Simulation summary

When ruthenium at the zinc position (Ru_Zn) in zinc-blende ZnSe is calculated with r2SCAN with HSE06 band edges, the zero-phonon line for electron capture in charge state +1 is 1.30 eV, the relaxation energy for electron capture in charge state +1 is 0.29 eV, the average phonon energy ⟨ħω⟩ for electron trapping at a defect of charge +1 is 21 meV, the S (Huang–Rhys, lower bound) for e⁻ capture at q = +1 is 13.9, the classical CC-diagram barrier to nonradiative electron trapping by a defect of charge +1 is 0.87 eV and the photoluminescence linewidth at 300 K for recombination of a conduction-band electron with the defect in charge state +1 is 0.30 eV.

We ran DD-RSH-CAM on nitrogen at an interstitial site (N_i) in rutile germania (space group No. 136) (remark: a lower state may be missing; this method missed its lab check on levels) and found that its zero-phonon energy for hole capture at a centre of charge 0 is 2.65 eV, its lattice relaxation energy for hole capture by the 0 charge state is 1.68 eV, its mean phonon energy ħω for hole capture at q = 0 is 100 meV, its Huang–Rhys factor S (lower bound, hole capture, q = 0) is 16.7 and its classical barrier ΔEb for non-radiative hole capture in the 0 charge state is 0.14 eV.

When phosphorus at the calcium position (P_Ca) in calcium fluoride (CaF2) (space group No. 225) is calculated with r2SCAN with HSE06 band edges, the zero-phonon energy for hole capture at a centre of charge 0 is 5.56 eV, the lattice relaxation energy for hole capture by the 0 charge state is 2.62 eV, the mean phonon energy ħω for hole capture at q = 0 is 35 meV, the Huang–Rhys factor S (lower bound, hole capture, q = 0) is 74.8, the classical barrier ΔEb for non-radiative hole capture in the 0 charge state is 0.83 eV and the PL FWHM (300 K, hole capture, initial charge 0) is 0.93 eV.

When Ge on Mo's site in 3R-MoS2 (space group R3m) is calculated with r2SCAN+rVV10 with HSE06 band edges, the zero-phonon energy for hole capture at a centre of charge -2 is 0.79 eV, the lattice relaxation energy for hole capture by the -2 charge state is 0.03 eV and the PL FWHM (300 K, hole capture, initial charge -2) is 0.09 eV.

We ran HSE06 on scandium at the magnesium position (Sc_Mg) in rutile magnesium fluoride (space group No. 136) (remark: this method missed its lab check on levels) and found that its zero-phonon energy for hole capture at a centre of charge 0 is 7.72 eV, its lattice relaxation energy for hole capture by the 0 charge state is 1.71 eV, its mean phonon energy ħω for hole capture at q = 0 is 61 meV, its Huang–Rhys factor S (lower bound, hole capture, q = 0) is 28.2, its classical barrier ΔEb for non-radiative hole capture in the 0 charge state is 5.28 eV and its emission peak energy for radiative hole capture in charge state 0 is 6.01 eV.

When carbon at the hafnium position (C_Hf) in ordered Hf0.5Zr0.5O2 (space group No. 2) (chemically ordered alloy) is calculated with r2SCAN with HSE06 band edges (remark: a charge may not be stable), the zero-phonon energy for hole capture at a centre of charge -1 is 4.34 eV, the lattice relaxation energy for hole capture by the -1 charge state is 2.03 eV, the mean phonon energy ħω for hole capture at q = -1 is 94 meV, the Huang–Rhys factor S (lower bound, hole capture, q = -1) is 21.5, the classical barrier ΔEb for non-radiative hole capture in the -1 charge state is 0.66 eV and the PL FWHM (300 K, hole capture, initial charge -1) is 1.06 eV.

When carbon at an interstitial site (C_i) in alpha-aluminum oxide is calculated with HSE06 (remark: a lower state may be missing; this method missed its lab check on levels), the zero-phonon energy for hole capture at a centre of charge -1 is 4.87 eV, the lattice relaxation energy for hole capture by the -1 charge state is 2.02 eV, the mean phonon energy ħω for hole capture at q = -1 is 81 meV, the Huang–Rhys factor S (lower bound, hole capture, q = -1) is 24.8, the classical barrier ΔEb for non-radiative hole capture in the -1 charge state is 1.01 eV and the emission peak energy for radiative hole capture in charge state -1 is 2.85 eV.

When hydrogen at an interstitial site (H_i) in ordered PbZr0.5Ti0.5O3 (space group No. 160) is calculated with HSE06 (remark: a lower state may be missing; a charge may not be stable), the zero-phonon energy for hole capture at a centre of charge 0 is 3.26 eV, the lattice relaxation energy for hole capture by the 0 charge state is 0.84 eV, the mean phonon energy ħω for hole capture at q = 0 is 79 meV, the Huang–Rhys factor S (lower bound, hole capture, q = 0) is 10.6, the classical barrier ΔEb for non-radiative hole capture in the 0 charge state is 1.72 eV and the emission peak energy for radiative hole capture in charge state 0 is 2.41 eV.

When Sn on P's site in zinc-blende BP (space group F-43m) is calculated with r2SCAN with HSE06 band edges (remark: this method missed its lab check on levels), the zero-phonon line for electron capture in charge state 0 is 1.27 eV.

When beryllium at the carbon position (Be_C) in 4H-silicon carbide (Wyckoff 2a site, 4-fold coordinated by Si, mean neighbour distance 1.89 Å) is calculated with DD-RSH-CAM, the zero-phonon energy for hole capture at a centre of charge -1 is 1.81 eV, the lattice relaxation energy for hole capture by the -1 charge state is 0.39 eV, the mean phonon energy ħω for hole capture at q = -1 is 83 meV, the Huang–Rhys factor S (lower bound, hole capture, q = -1) is 4.7, the classical barrier ΔEb for non-radiative hole capture in the -1 charge state is 1.28 eV and the emission peak energy for radiative hole capture in charge state -1 is 1.42 eV.

When P on S's site in zinc-blende CdS (space group F-43m) is calculated with HSE06 (remark: a charge may not be stable; not checked against measurements), the zero-phonon line for electron capture in charge state 0 is 1.28 eV, the relaxation energy for electron capture in charge state 0 is 0.44 eV, the average phonon energy ⟨ħω⟩ for electron trapping at a defect of charge 0 is 25 meV, the S (Huang–Rhys, lower bound) for e⁻ capture at q = 0 is 17.5, the classical CC-diagram barrier to nonradiative electron trapping by a defect of charge 0 is 0.41 eV and the emission peak energy for radiative electron capture in charge state 0 is 0.84 eV.

When interstitial Ti in monoclinic ZrO2 (space group P21/c) is calculated with r2SCAN with HSE06 band edges (remark: a lower state may be missing; an unsure finite-size correction), the zero-phonon line for electron capture in charge state +4 is 2.71 eV, the relaxation energy for electron capture in charge state +4 is 1.01 eV, the average phonon energy ⟨ħω⟩ for electron trapping at a defect of charge +4 is 65 meV, the S (Huang–Rhys, lower bound) for e⁻ capture at q = +4 is 15.4, the classical CC-diagram barrier to nonradiative electron trapping by a defect of charge +4 is 0.72 eV and the photoluminescence linewidth at 300 K for recombination of a conduction-band electron with the defect in charge state +4 is 0.65 eV.

When titanium at the hafnium position (Ti_Hf) in monoclinic hafnia (space group No. 14) is calculated with HSE06 (remark: this method missed its lab check on levels), the zero-phonon energy for hole capture at a centre of charge -1 is 3.71 eV, the lattice relaxation energy for hole capture by the -1 charge state is 1.02 eV, the mean phonon energy ħω for hole capture at q = -1 is 75 meV, the Huang–Rhys factor S (lower bound, hole capture, q = -1) is 13.6, the classical barrier ΔEb for non-radiative hole capture in the -1 charge state is 1.79 eV and the emission peak energy for radiative hole capture in charge state -1 is 2.70 eV.

When hafnium at the magnesium position (Hf_Mg) in magnesium oxide (MgO) (space group No. 225) is calculated with r2SCAN with HSE06 band edges, the zero-phonon energy for hole capture at a centre of charge +1 is 5.66 eV, the lattice relaxation energy for hole capture by the +1 charge state is 1.28 eV, the mean phonon energy ħω for hole capture at q = +1 is 80 meV, the Huang–Rhys factor S (lower bound, hole capture, q = +1) is 16.0, the classical barrier ΔEb for non-radiative hole capture in the +1 charge state is 3.74 eV and the PL FWHM (300 K, hole capture, initial charge +1) is 0.79 eV.

When calcium on a lattice site (Ca_C) in cubic diamond (carbon) is calculated with HSE06, the zero-phonon line for electron capture in charge state 0 is 2.92 eV, the relaxation energy for electron capture in charge state 0 is 0.32 eV, the average phonon energy ⟨ħω⟩ for electron trapping at a defect of charge 0 is 92 meV, the S (Huang–Rhys, lower bound) for e⁻ capture at q = 0 is 3.5, the classical CC-diagram barrier to nonradiative electron trapping by a defect of charge 0 is 5.20 eV and the emission peak energy for radiative electron capture in charge state 0 is 2.59 eV.

When niobium at the yttrium position (Nb_Y) in cubic yttria (Wyckoff 8a site, 6-fold coordinated by O, mean neighbour distance 2.28 Å) is calculated with HSE06, the zero-phonon energy for hole capture at a centre of charge +1 is 3.61 eV, the lattice relaxation energy for hole capture by the +1 charge state is 1.15 eV, the mean phonon energy ħω for hole capture at q = +1 is 70 meV, the Huang–Rhys factor S (lower bound, hole capture, q = +1) is 16.5, the classical barrier ΔEb for non-radiative hole capture in the +1 charge state is 1.32 eV and the emission peak energy for radiative hole capture in charge state +1 is 2.46 eV.

When molybdenum at the aluminum position (Mo_Al) in Al3YN4 (space group No. 8) (ordered-alloy cell, site 2a, N coordination number 4, mean interatomic distance to these N atoms 1.95 Å) is calculated with r2SCAN with HSE06 band edges, the zero-phonon energy for hole capture at a centre of charge +1 is 2.14 eV, the lattice relaxation energy for hole capture by the +1 charge state is 1.15 eV, the mean phonon energy ħω for hole capture at q = +1 is 58 meV, the classical barrier ΔEb for non-radiative hole capture in the +1 charge state is 0.21 eV and the PL FWHM (300 K, hole capture, initial charge +1) is 0.68 eV.

When interstitial Pd in zinc-blende AlAs (space group F-43m) is calculated with HSE06 (remark: a lower state may be missing; this method missed its lab check on levels), the zero-phonon line for electron capture in charge state +1 is 1.85 eV, the relaxation energy for electron capture in charge state +1 is 0.32 eV, the emission peak energy for radiative electron capture in charge state +1 is 1.53 eV and the photoluminescence linewidth at 300 K for recombination of a conduction-band electron with the defect in charge state +1 is 0.32 eV.

We ran r2SCAN with HSE06 band edges on nickel at an interstitial site (Ni_i) in orthorhombic tantalum(V) nitride (remark: a lower state may be missing) and found that its zero-phonon line for electron capture in charge state +2 is 1.25 eV, its relaxation energy for electron capture in charge state +2 is 0.72 eV, its average phonon energy ⟨ħω⟩ for electron trapping at a defect of charge +2 is 40 meV, its classical CC-diagram barrier to nonradiative electron trapping by a defect of charge +2 is 0.10 eV and its photoluminescence linewidth at 300 K for recombination of a conduction-band electron with the defect in charge state +2 is 0.50 eV.

We ran r2SCAN with HSE06 band edges on interstitial B in InAl7N8 (space group Cm) (an ordered alloy) (remark: a lower state may be missing; an unsure finite-size correction) and found that its zero-phonon energy for hole capture at a centre of charge +2 is 2.30 eV, its lattice relaxation energy for hole capture by the +2 charge state is 1.13 eV, its mean phonon energy ħω for hole capture at q = +2 is 84 meV, its Huang–Rhys factor S (lower bound, hole capture, q = +2) is 13.4, its classical barrier ΔEb for non-radiative hole capture in the +2 charge state is 0.30 eV and its PL FWHM (300 K, hole capture, initial charge +2) is 0.76 eV.

When lithium at the magnesium position (Li_Mg) in normal spinel magnesium aluminate is calculated with r2SCAN with HSE06 band edges + a polaron self-interaction correction (remark: this method missed its lab check on levels), the zero-phonon line for electron capture in charge state 0 is 5.32 eV, the relaxation energy for electron capture in charge state 0 is 1.48 eV, the average phonon energy ⟨ħω⟩ for electron trapping at a defect of charge 0 is 77 meV, the S (Huang–Rhys, lower bound) for e⁻ capture at q = 0 is 19.3, the classical CC-diagram barrier to nonradiative electron trapping by a defect of charge 0 is 2.48 eV and the photoluminescence linewidth at 300 K for recombination of a conduction-band electron with the defect in charge state 0 is 0.84 eV.

When fluorine at an interstitial site (F_i) in α-gallium nitride is calculated with DD-RSH-CAM (remark: a lower state may be missing; a charge may not be stable; this method missed its lab check on levels), the zero-phonon line for electron capture in charge state 0 is 2.54 eV, the relaxation energy for electron capture in charge state 0 is 1.88 eV, the average phonon energy ⟨ħω⟩ for electron trapping at a defect of charge 0 is 41 meV, the S (Huang–Rhys, lower bound) for e⁻ capture at q = 0 is 46.0 and the classical CC-diagram barrier to nonradiative electron trapping by a defect of charge 0 is 0.06 eV.

When boron at the phosphorus position (B_P) in zinc-blende indium phosphide (space group No. 216) is calculated with r2SCAN+rVV10 with HSE06 band edges, the zero-phonon line for electron capture in charge state -1 is 0.75 eV, the relaxation energy for electron capture in charge state -1 is 0.16 eV, the average phonon energy ⟨ħω⟩ for electron trapping at a defect of charge -1 is 34 meV, the S (Huang–Rhys, lower bound) for e⁻ capture at q = -1 is 4.8, the classical CC-diagram barrier to nonradiative electron trapping by a defect of charge -1 is 0.52 eV and the photoluminescence linewidth at 300 K for recombination of a conduction-band electron with the defect in charge state -1 is 0.23 eV.

We ran HSE06 on interstitial As in h-BN (space group P63/mmc) (remark: a lower state may be missing; this method missed its lab check on levels) and found that its zero-phonon energy for hole capture at a centre of charge -1 is 3.19 eV, its lattice relaxation energy for hole capture by the -1 charge state is 0.71 eV, its mean phonon energy ħω for hole capture at q = -1 is 99 meV, its Huang–Rhys factor S (lower bound, hole capture, q = -1) is 7.2, its classical barrier ΔEb for non-radiative hole capture in the -1 charge state is 2.15 eV and its emission peak energy for radiative hole capture in charge state -1 is 2.47 eV.